DFT-r2SCAN run on Ca2MnSbO6 (P2_1/c) finished: largest site-resolved magnetic moment = 3.25 μB, saturation magnetization = 0.00 T, E(lowest non-FM order) − E(FM) = -5 meV per magnetic atom